First-principles data

Q: What does PBE0 give for YAgO2 in P63/mmc?
A: The computed energy band gap is 4.7 eV.

Task: estimate the DFT-r2SCAN result for Li8TiSnO8 in Amm2.
Answer: heat of formation -2.4 eV per atom